DFT results

DFT-r2SCAN run on trigonal magnesium orthosilicate (P-3m1), starting from the C2/m structure finished: ΔE relative to Pnma = 232.7 meV atom⁻¹